Calculated properties

Compound, Case, Method, Remark, Result
Ti(CH3)Cl3 adsorbate on a C54-type TiSi2(111) slab with Si termination and 8.8 preadsorbed CH3 per nm², A = 1.36 nm², rev-vdW-DF2, the surface itself rearranges; an adsorbed state may be short-lived; it may split as it lands; may include a further rebuilding of the surface, Bader charge on the adsorbate (net) -0.17 e; change in work function due to adsorption 0.56 eV; wavenumber of the stiffest harmonic adsorbate mode 3016 cm^-1
COOH adsorbed on Al-terminated D023-ZrAl3(110), -, rev-vdW-DF2, -, Bader charge on the adsorbate (net) -1.01 e; adsorption-induced work function shift Δφ for a surface area of 1.47 nm² per adsorbate -0.29 eV; wavenumber of the stiffest harmonic adsorbate mode 3475 cm^-1
adsorbed CHF3 on clean AlN(10-10), "molecular adsorption, coverage 1.08 nm⁻²", r²SCAN+rVV10, -, "Bader charge on the adsorbate (net, positive for electron loss) -0.10 e; adsorbate-induced shift of the vacuum level -0.42 eV"
SiH3CH3 adsorbed on Si-terminated NiSi2(111) precovered with 1.7 PF3 per nm², 1.15 nm² cell, rev-vdW-DF2, -, Bader charge on the adsorbate (net) -0.03 e; change in work function due to adsorption 0.00 eV; wavenumber of the stiffest harmonic adsorbate mode 3019 cm^-1
NH2 on Ru(0001) with 13.8 preadsorbed O atoms per nm², A = 1.02 nm², rev-vdW-DF2, "the layer rearranges into a higher form than its reference, and a lower one may exist", Bader charge on the adsorbate (net) -0.14 e; change in work function due to adsorption -0.68 eV; wavenumber of the stiffest harmonic adsorbate mode 3412 cm^-1
"iPrOH adsorbed on chlorinated rutile TiO2(110), with 2.6 terminal Cl and 2.6 bridging Cl per nm²", "coverage 0.87 per nm², intact", r²SCAN+rVV10, -, "Bader charge on the adsorbate (net, positive for electron loss) 0.09 e; adsorbate-induced shift of the vacuum level -0.69 eV"
additional C adatom on Rh(211) already carrying 5.6 C atoms/nm², A = 1.07 nm², rev-vdW-DF2, the layer has a lower arrangement that the search missed, Bader charge on the adsorbate (net) -0.49 e; change in work function due to adsorption 0.13 eV; wavenumber of the stiffest harmonic adsorbate mode 614 cm^-1
"adsorbed AlH(CH3)2 on RhAl(110) (mixed Al/Rh termination, CH2CHCH2 precoverage 3.0 nm⁻²)", A = 1.01 nm², rev-vdW-DF2, -, Bader charge on the adsorbate (net) 0.26 e; change in work function due to adsorption 0.27 eV; wavenumber of the stiffest harmonic adsorbate mode 3033 cm^-1
Al(Me-amd)(CH3) adsorbed on Al/Cu-terminated θ-CuAl2(101), "Me-amd: N,N'-dimethylacetamidinate", rev-vdW-DF2, -, Bader charge on the adsorbate (net) 0.39 e; adsorption-induced work function shift Δφ for a surface area of 1.41 nm² per adsorbate -1.04 eV; wavenumber of the stiffest harmonic adsorbate mode 3048 cm^-1
Hf(cyclo[C(CH2)CHCHCHCH])(MeCp) adsorbed on Hf/N-terminated HfN(100), -, rev-vdW-DF2, "an adsorbate's ring lies on the surface, and has nearly left its metal", Bader charge on the adsorbate (net) -0.80 e; adsorption-induced work function shift Δφ for a surface area of 1.54 nm² per adsorbate 0.11 eV; wavenumber of the stiffest harmonic adsorbate mode 3147 cm^-1
SiH3CH3 adsorbed on Ni-terminated δ-Ni2Si(100) (axes b < a < c) precovered with 2.9 CH2CHCH2 per nm², A = 1.05 nm², rev-vdW-DF2, "the layer rearranges into a higher form than its reference, and a lower one may exist", Bader charge on the adsorbate (net) -0.03 e; change in work function due to adsorption -0.10 eV; wavenumber of the stiffest harmonic adsorbate mode 3039 cm^-1
SiH2Cl2 adsorbed on Si-terminated CoSi2(111) precovered with 4.0 (Cp) per nm², 1.49 nm² cell, rev-vdW-DF2, the layer has a lower arrangement that the search missed, Bader charge on the adsorbate (net) 0.01 e; change in work function due to adsorption -0.21 eV; wavenumber of the stiffest harmonic adsorbate mode 2233 cm^-1
Si2H6 on Ir(111) with 7.8 preadsorbed Cl atoms per nm², A = 1.03 nm², rev-vdW-DF2, "the layer rearranges into a higher form than its reference, and a lower one may exist; a pose with a barely broken bond is lower; an adsorbed state may be short-lived; it may split as it lands; the search may have missed a lower arrangement of the layer", Bader charge on the adsorbate (net) 0.40 e; change in work function due to adsorption -0.21 eV; wavenumber of the stiffest harmonic adsorbate mode 2193 cm^-1
NO adsorbed on CH2CHCHCH2-precovered Mo(110) with 1.8 CH2CHCHCH2 per nm², A = 1.12 nm², rev-vdW-DF2, the layer rearranges into a lower form than its reference, Bader charge on the adsorbate (net) -1.44 e; change in work function due to adsorption 0.09 eV; wavenumber of the stiffest harmonic adsorbate mode 673 cm^-1
atomic Cl adsorbed on Si-terminated tetragonal WSi2(112) precovered with 2.4 O per nm², 1.24 nm² cell, rev-vdW-DF2, the surface itself rearranges; the layer has a lower arrangement that the search missed, Bader charge on the adsorbate (net) -0.75 e; change in work function due to adsorption 0.25 eV; wavenumber of the stiffest harmonic adsorbate mode 321 cm^-1
"NH2 adsorbate on a bare diamond(100) slab, symmetric (2×1) dimer reconstruction", "molecular adsorption, coverage 0.99 nm⁻²", r²SCAN+rVV10, -, "Bader charge on the adsorbate (net, positive for electron loss) -0.31 e; adsorbate-induced shift of the vacuum level -0.41 eV; unsigned net spin moment of the adsorbate by Hirshfeld population analysis 0.04 μB"
NH2 on GaN(0001) with Cl:top-Ga = 3:4, "molecular adsorption, coverage 0.95 nm⁻²", r²SCAN+rVV10, "distant slab atoms move, so it may depend on the cell's size; the slab has an unscreened polarization field", "Bader charge on the adsorbate (net, positive for electron loss) -0.04 e; adsorbate-induced shift of the vacuum level -0.12 eV; unsigned net spin moment of the adsorbate by Hirshfeld population analysis 0.69 μB"
Pt(111) with adsorbed SiH2CH3, -, rev-vdW-DF2, -, Bader charge on the adsorbate (net) 0.59 e; adsorption-induced work function shift Δφ for a surface area of 1.29 nm² per adsorbate -0.31 eV; wavenumber of the stiffest harmonic adsorbate mode 3016 cm^-1
SiCl4* on TaSi2(10-12) (Si-terminated) with 17.7 Ta per nm² pre-adsorbed, A = 1.53 nm², rev-vdW-DF2, the surface itself rearranges; an adsorbed state may be short-lived; it may split as it lands; the layer has a lower arrangement that the search missed, Bader charge on the adsorbate (net) -0.33 e; change in work function due to adsorption -0.35 eV; wavenumber of the stiffest harmonic adsorbate mode 571 cm^-1
"CHCHC(C)CHCH(ads) on HfSi(210) (Si-term., b < c < a)", -, rev-vdW-DF2, -, Bader charge on the adsorbate (net) -3.58 e; adsorption-induced work function shift Δφ for a surface area of 1.07 nm² per adsorbate -0.12 eV; wavenumber of the stiffest harmonic adsorbate mode 3031 cm^-1
NiCl on Ni/Si-terminated NiSi(111) in the presence of preadsorbed hydrogen (2.6 × 10¹⁴ atoms/cm²), A = 1.16 nm², rev-vdW-DF2, "the layer rearranges into a higher form than its reference, and a lower one may exist", Bader charge on the adsorbate (net) -0.80 e; change in work function due to adsorption 0.06 eV; wavenumber of the stiffest harmonic adsorbate mode 288 cm^-1
"CoCp2 adsorbed on Ge(100)-(2×1), with one OH and one H on each dimer, and every OH on the same side of the row", "molecular adsorption, coverage 0.78 nm⁻²", r²SCAN+rVV10, "the gap nearly closes, so it's sensitive to the cell and method", "Bader charge on the adsorbate (net, positive for electron loss) 0.15 e; adsorbate-induced shift of the vacuum level -0.62 eV; unsigned net spin moment of the adsorbate by Hirshfeld population analysis 0.87 μB"
trisilylamine adsorbed on clean GaAs(110), "molecular adsorption, coverage 0.74 nm⁻²", r²SCAN+rVV10, -, "Bader charge on the adsorbate (net, positive for electron loss) 0.02 e; adsorbate-induced shift of the vacuum level -0.49 eV"
atomic F adsorbed on Ru/Si-terminated CsCl-type RuSi(110) precovered with 14.4 Ru per nm², A = 0.97 nm², rev-vdW-DF2, the surface itself rearranges; the program warned about an electronic state, Bader charge on the adsorbate (net) -0.65 e; change in work function due to adsorption 0.13 eV; wavenumber of the stiffest harmonic adsorbate mode 305 cm^-1